Hf2Ni2AlSb (I-42d)
functional: DFT (PBEsol)
conduction-band effective mass: 0.51 m₀